Ni3AgCu2In2 [Pmm2] by PET-OMat-S (machine-learned potential) => volume 14.3 Å³/atom